Simulation summary

rhodium cluster containing 6 atoms, supported on silver(111), lowest heaped or upright form by r2SCAN+rVV10 (remark: the program warned about an electronic state) -> shortest Rh-Rh distance in the cluster 2.45 Å, shortest distance to a surface Ag atom 2.62 Å, net Bader charge of the cluster -0.19 e, cluster net spin magnetic moment from Hirshfeld analysis 7.2 μB, cluster–support adhesion energy, E_adh (gas-phase cluster fixed in the adsorbed geometry as reference, positive for binding) 8.70 eV